Simulation summary

- Sr<sub>2</sub>Mg<sub>3</sub>Ag<sub>2</sub> (C2/m), point defect Au<sub>Mg</sub> (next to 4 Ag and 2 Mg), 1 in 12: r2SCAN+rVV10 density of states within about 0.4 eV of the Fermi energy 0.500 states/eV per atom
- KNa<sub>2</sub>SbCl<sub>6</sub> (R3), point defect Rb<sub>Na</sub> (site 1 of 2), 1 in 8: HSE06 calculated largest spacing between adjacent energy levels near the Fermi level 4.500 eV, calculated energy of the lowest unoccupied state relative to the highest occupied state 4.500 eV